Task: estimate the r²SCAN+rVV10 result for In2SnTe [I-42d].
Answer: phononic thermal conductivity κ$_{ph}$ parallel to the crystallographic a axis at room temperature from the BTE at the r2SCAN level 4.12 W/(m·K), phonon thermal conductivity along b at room temperature from r²SCAN Boltzmann transport calculations 4.12 W/(m·K), lattice thermal conductivity along the c axis at room temperature (BTE, r2SCAN) 3.66 W/(m·K), MFP below which phonons contribute 50% of κ$_{lat}$ at room temperature (r²SCAN, BTE) 100.8 nm, mean κ$_{lat}$ at room temperature with no phonon–isotope scattering (r2SCAN phonon BTE) 3.99 W/(m·K) and four-phonon scattering rate of heat-carrying phonons normalized to their total rate at room temperature (Boltzmann equation, r2SCAN functional) 22.0 %